Simulation summary

- Cu₂Al₂Se₃S (space group C2, #5): r2SCAN meta-GGA first-step mass loss due to Se release 13.2 %
- Sn₃Se₃S (space group P2₁/m, #11): r2SCAN meta-GGA first-step mass loss due to Se release 6.3 %